DFT results

At the HSE06 ΔSCF on r²SCAN+rVV10 geometries level, a Si atom (in a molecule with no bond to the surface; bonded to N and 3 C) of intact adsorbed trimethyl(pyrrolidino)silane on a-SiO2 with OH coverage of 4.1 nm⁻² (coverage 0.69 per nm²) (remark: not checked against measurements; one small patch, and a learned potential made the glass; the surface is metastable, as it has a lower form; at best metastable, as a reacted form is lower) shows a core-level Si 2p3/2 binding-energy shift (relative to Si bonded to N and 3 C in gaseous SiMe3(NC4H8)) of 0.68 eV.
At the RPBE ΔSCF on r²SCAN+rVV10 geometries level, a Si atom (in I3Si; bonded to 3 I, and to Ru of the surface) of reacted SiI4 (split into I3Si (on Ru) and I (on Ru)) on Ru(0001), with a full layer of H in fcc hollows (coverage 0.99 per nm²) (remark: not checked against measurements; other products may be lower) shows a core-level Si 2p3/2 binding-energy shift (relative to Si bonded to 4 I in gaseous SiI4, after adding the adsorbate-free surface's work function) of -2.87 eV.
At the PBEsol ΔSCF on r²SCAN+rVV10 geometries level, a Si atom (in H7NSi3; bonded to 3 H and N) of reacted trisilylamine (split into H7NSi3 (on Co and Si), H (on Co) and H (on Co and Si)) on bare CoSi2(111), ending in a Si-Co-Si trilayer (coverage 0.91 per nm²) (remark: not checked against measurements; other products may be lower) shows a core-level Si 2p3/2 binding-energy shift (relative to Si bonded to 3 H and N in gaseous SiH3(NSi2H6), after adding the adsorbate-free surface's work function) of -0.91 eV.
At the PBEsol ΔSCF on r²SCAN+rVV10 geometries level, a Si atom (in SiH2; bonded to 2 H, and to 2 Si of the surface) of reacted SiH2I2 (split into SiH2 (on Ni and Si), I (on Ni) and I (on Si)) on clean NiSi(010) slab (Miller indices referred to the Pnma cell with b shortest) (coverage 0.89 per nm²) (remark: not checked against measurements; the thin slab distorts; the surface is metastable, as it has a lower form; other products may be lower) shows a core-level Si 2p3/2 binding-energy shift (relative to Si bonded to 2 H and 2 I in gaseous SiH2I2, after adding the adsorbate-free surface's work function) of -3.55 eV.
At the PBEsol ΔSCF on r²SCAN+rVV10 geometries level, a Si atom (bonded to 3 H and N, and to O of the surface) of intact adsorbed trisilylamine on a-InGaZnO4 with OH coverage of 6.9 nm⁻² (coverage 0.86 per nm²) (remark: not checked against measurements; one small patch, and a learned potential made the glass; the surface is metastable, as it has a lower form; at best metastable, as a reacted form is lower) shows a core-level Si 2p3/2 binding-energy shift (relative to Si bonded to 3 H and N in gaseous SiH3(NSi2H6)) of -1.51 eV.
According to r²SCAN ΔSCF on r²SCAN+rVV10 geometries, a Si atom (in C8H11O2Si; bonded to 2 O and C, and to N of the surface) of the adsorbed product of the step N-H* + SiPh(OMe)3 → N-SiPh(OMe)2* + MeOH on β-Si3N4(0001) with 6.0 NH2 and 6.0 NH per nm² (coverage 0.67 per nm²) (remark: not checked against measurements; the product may have lower forms) has a core-level Si 2p3/2 binding-energy shift (relative to Si bonded to 3 O and C in gaseous SiPh(OMe)3) of -1.44 eV, an initial-state part of the Si 2p3/2 shift (relative to Si bonded to 3 O and C in gaseous SiPh(OMe)3) of -0.43 eV and a final-state (screening) part of the Si 2p3/2 shift (relative to Si bonded to 3 O and C in gaseous SiPh(OMe)3) of -1.01 eV.
According to HSE06 ΔSCF on r²SCAN+rVV10 geometries, a Si atom (in C3H9Si; bonded to 3 C, and to O of the surface) of the adsorbed product of the step O-H* + SiMe3Cl → O-SiMe3* + HCl on HfO2(-111) (monoclinic, hydroxylated, 2.3 terminal OH nm⁻² + 2.3 bridging OH nm⁻²) (coverage 0.76 per nm²) (remark: not checked against measurements; the product may have lower forms) has a core-level Si 2p3/2 binding-energy shift (relative to Si bonded to 3 C and Cl in gaseous SiMe3Cl) of -1.54 eV.
At the r²SCAN ΔSCF on r²SCAN+rVV10 geometries level, a Si atom (in C4H12NSi; bonded to 2 H and N, and to O of the surface) of reacted SiH3(NEt2) (split into C4H12NSi (on Al and O) and H (on Al)) on bare α-Al2O3(0001) (coverage 0.73 per nm²) (remark: not checked against measurements; other products may be lower) shows a core-level Si 2p3/2 binding-energy shift (relative to Si bonded to 3 H and N in gaseous SiH3(NEt2)) of 0.41 eV, an initial-state part of the Si 2p3/2 shift (relative to Si bonded to 3 H and N in gaseous SiH3(NEt2)) of 1.46 eV and a final-state (screening) part of the Si 2p3/2 shift (relative to Si bonded to 3 H and N in gaseous SiH3(NEt2)) of -1.05 eV.
At the RPBE ΔSCF on r²SCAN+rVV10 geometries level, a Si atom (bonded to 4 O, and to Mo of the surface) of intact adsorbed Si(OEt)4 on bare Mo(110) (coverage 0.89 per nm²) (remark: not checked against measurements; partly dissociated, with a bond stretched by over 18%) shows a core-level Si 2p3/2 binding-energy shift (relative to Si bonded to 4 O in gaseous Si(OEt)4, after adding the adsorbate-free surface's work function) of -1.35 eV.
At the HSE06 ΔSCF on r²SCAN+rVV10 geometries level, a Si atom (bonded to 3 H and N) of intact adsorbed SiH3(NMe2) on adsorbate-free Si(100) with buckled Si-Si dimers in a p(2×2) arrangement (coverage 0.85 per nm²) (remark: not checked against measurements; at best metastable, as a reacted form is lower) shows a core-level Si 2p3/2 binding-energy shift (relative to Si bonded to 3 H and N in gaseous SiH3(NMe2)) of -0.40 eV.
According to r²SCAN ΔSCF on r²SCAN+rVV10 geometries, a Si atom (in C3H9Si; bonded to 3 C, and to 2 Cu of the surface) of the adsorbed product of the step SiMe3(NMe2) → SiMe3* + NMe2* on pristine Cu(100) (coverage 0.99 per nm²) (remark: not checked against measurements; the product may have lower forms) has a core-level Si 2p3/2 binding-energy shift (relative to Si bonded to N and 3 C in gaseous SiMe3(NMe2), after adding the adsorbate-free surface's work function) of -1.67 eV, an initial-state part of the Si 2p3/2 shift (relative to Si bonded to N and 3 C in gaseous SiMe3(NMe2), after adding the adsorbate-free surface's work function) of 1.13 eV and a final-state (screening) part of the Si 2p3/2 shift (relative to Si bonded to N and 3 C in gaseous SiMe3(NMe2), after adding the adsorbate-free surface's work function) of -2.80 eV.
At the RPBE ΔSCF on r²SCAN+rVV10 geometries level, a Si atom (in SiH; bonded to H, and to 3 Rh of the surface) of reacted SiH4 (split into SiH (on Rh) and 3 × H (on Rh)) on bare Rh(111) (coverage 1.01 per nm²) (remark: not checked against measurements; other products may be lower) shows a core-level Si 2p3/2 binding-energy shift (relative to Si bonded to 4 H in gaseous SiH4, after adding the adsorbate-free surface's work function) of -2.96 eV.
At the RPBE ΔSCF on r²SCAN+rVV10 geometries level, a Si atom (in SiH2; bonded to 2 H, and to 2 Si and Ti of the surface) of reacted SiH2I2 (split into SiH2 (on Si and Ti) and 2 × I (on Ti)) on pristine C54 TiSi2(001) (coverage 0.64 per nm²) (remark: not checked against measurements; the thin slab distorts; the surface is metastable, as it has a lower form; other products may be lower) shows a core-level Si 2p3/2 binding-energy shift (relative to Si bonded to 2 H and 2 I in gaseous SiH2I2, after adding the adsorbate-free surface's work function) of -4.73 eV.
According to PBEsol ΔSCF on r²SCAN+rVV10 geometries, a Si atom (in Br2Si; bonded to 2 Br, and to 2 Ir of the surface) of reacted SiBr4 (split into Br2Si (on Ir) and 2 × Br (on Ir)) on pristine Ir(111) (coverage 0.98 per nm²) (remark: not checked against measurements; other products may be lower) has a core-level Si 2p3/2 binding-energy shift (relative to Si bonded to 4 Br in gaseous SiBr4, after adding the adsorbate-free surface's work function) of -3.49 eV.
According to RPBE ΔSCF on r²SCAN+rVV10 geometries, a Si atom (bonded to 4 Cl) of intact adsorbed SiCl4 on bare, unpassivated (110) RuAl (coverage 1.00 per nm²) (remark: not checked against measurements; at best metastable, as a reacted form is lower) has a core-level Si 2p3/2 binding-energy shift (relative to Si bonded to 4 Cl in gaseous SiCl4, after adding the adsorbate-free surface's work function) of -2.16 eV.
According to PBEsol ΔSCF on r²SCAN+rVV10 geometries, a Si atom (bonded to 3 C and Cl) of intact adsorbed SiMe3Cl on bare, unpassivated (10-10) AlN (coverage 1.08 per nm²) (remark: not checked against measurements; at best metastable, as a reacted form is lower) has a core-level Si 2p3/2 binding-energy shift (relative to Si bonded to 3 C and Cl in gaseous SiMe3Cl) of -0.14 eV.
At the PBEsol ΔSCF on r²SCAN+rVV10 geometries level, a Si atom (bonded to 4 Cl, and to N of the surface) of intact adsorbed SiCl4 on bare TiN(100) (coverage 0.86 per nm²) (remark: not checked against measurements; at best metastable, as a reacted form is lower) shows a core-level Si 2p3/2 binding-energy shift (relative to Si bonded to 4 Cl in gaseous SiCl4, after adding the adsorbate-free surface's work function) of -5.19 eV.
At the HSE06 ΔSCF on r²SCAN+rVV10 geometries level, a Si atom (in SiH3; bonded to 3 H, and to O of the surface) of reacted trisilylamine (split into SiH3 (on O) and H6NSi2 (on Zr)) on clean (-111) face of ZrO2 in the monoclinic phase (coverage 0.75 per nm²) (remark: not checked against measurements; other products may be lower) shows a core-level Si 2p3/2 binding-energy shift (relative to Si bonded to 3 H and N in gaseous SiH3(NSi2H6)) of -0.65 eV.